PtPdGeSi in P21/m, Bi substituting for Ge, 1 in 8 by PET-OMAD-S (machine-learned potential) -> substitution energy 1.3 eV